Zr3Zn2Ga4 (C2/m, monoclinic)
functional: r²SCAN
R(450 nm): 46 %
R(550 nm): 48 %
R(633 nm): 50 %
R(650 nm): 50 %

Mg5In2Ga (I4/mmm)
functional: r²SCAN
R(450 nm): 84 %
R(550 nm): 84 %
R(633 nm): 84 %
R(650 nm): 83 %

MgPtZn (Cmcm, orthorhombic)
functional: r²SCAN
R(450 nm): 56 %
R(550 nm): 69 %
R(633 nm): 76 %
R(650 nm): 76 %

Hf2CoAl3 (P6_3/mmc, hexagonal)
functional: r²SCAN
R(450 nm): 50 %
R(550 nm): 54 %
R(633 nm): 51 %
R(650 nm): 51 %

YNi5Sn2 (Immm, orthorhombic)
functional: r²SCAN
R(450 nm): 43 %
R(550 nm): 48 %
R(633 nm): 56 %
R(650 nm): 58 %

Hf3Ir2CuAl3 (P-62m)
functional: r²SCAN
R(450 nm): 51 %
R(550 nm): 54 %
R(633 nm): 59 %
R(650 nm): 60 %

CaPt4Sb2 (P4_2/mnm, tetragonal)
functional: r²SCAN
R(450 nm): 45 %
R(550 nm): 53 %
R(633 nm): 51 %
R(650 nm): 52 %

RuRh6Zn (P4/mmm, tetragonal)
functional: r²SCAN
R(450 nm): 74 %
R(550 nm): 78 %
R(633 nm): 80 %
R(650 nm): 80 %